Simulation summary

| Crystal | Symmetry | System | Theory | Remark | Result |
|---|---|---|---|---|---|
| alpha-quartz silicon dioxide | P3221, #154 | missing O atom neighboring S on the O site, M_tot = 1 μ_B at q = -1, M_tot = 0 μ_B at q = -2, metastable state at q = -1 | r²SCAN | the same atoms are lower as another defect; it has rearranged away from the named sites; such energies were too low in their lab check | vertical absorption energy for exciting an electron from the defect at charge -2 to the conduction band 3.35 eV; vertical emission energy for radiative hole capture at charge state -2 3.26 eV |
| brookite (TiO2)_8 cell with 1 O missing and 2 Dy occupying Ti positions | - | most stable configuration found, cell and ions fully relaxed, P-1 symmetry | HSE06 on r2SCAN+rVV10 geometries | not checked against measurements; the brookite cell is probably only metastable; the brookite cell is partly reconstructed; the brookite cell's phonons weren't tested; 4f levels left out | theoretical band gap E_g 4.87 eV |
| gaseous Hf(OSiH2OSiH2OSiH2OSiH2CH3)(CH3)Cp2 | - | - | ωB97X-D3(BJ) | - | electric dipole magnitude 2.19 D |
| NH2/NH3-terminated AlN(0001), with NH2 on 3/4 and NH3 on 1/4 of the topmost Al atoms | - | reaction N-H* + HfCpCl3 → N-Hf(C5H5)Cl2* + HCl (HfCpCl3 = trichloro(cyclopentadienyl)hafnium), 1.00 nm² surface unit cell | HSE06-D3(BJ)//r2SCAN+rVV10 | not checked against measurements; the polar slab has an unscreened field | ΔE_rxn (separated reactants → separated products) -0.11 eV |
| heavily doped Ge (Fd-3m) with Ga substituting for 0.463% of the host atoms (2.0×10²⁰ cm⁻³) | - | periodic neutral impurities, r2SCAN lattice of the undoped host, spin-orbit coupling neglected, conduction band minimum taken at the L point | r²SCAN | the same calculation in HSE06 missed its lab check; the band edge that is followed isn't the host's outermost in this method | theoretical Δ(E_C − E_V) of the pristine host with the same density p of jellium-compensated holes 0.002 eV |
| Sm-doped m-ZrO2 (P21/c), 6.25 cat% Sm, with 1.56% compensating O vacancies | - | fully relaxed, single Zr30Sm2O63 SQS | HSE | not checked against measurements | ε_∞ (mean) 4.44 |
| amorphous indium gallium zinc oxide with an atomic ratio of In:Ga:Zn = 4:2:3 | - | In atom (neighbours O at 2.08, 2.12, 2.24, 2.26, 2.27 and 2.35 Å; nearest metal In at 2.89 Å; 5.55 Å from the defect) at an O vacancy holding one H (charge 0; as H on metal; the missing O was bonded to 2 In and 1 Zn; nearest metals In at 1.8 Å, Zn at 2.0 Å, In at 2.2 Å, In at 3.5 Å and Ga at 3.5 Å) | HSE06 on r2SCAN geometries | a learned potential made the glass; it may ionize in a larger cell; this form is never the stable one in HSE06 | spin-up minus spin-down s-electron count in the atomic PAW sphere 0.002 electrons; atomic p spin population (PAW sphere) 0.001 electrons; n_d↑ − n_d↓ in the atom's PAW sphere 0.001 electrons |
| O-vacancy defect with NH added, near the a-Al2O3/a-InGaZnO4 heterointerface | - | 0.4 Å from interface 2 on the amorphous Al2O3 side | HSE | one site in one model | total spin magnetic moment (q = 0) 0.00 μ_B |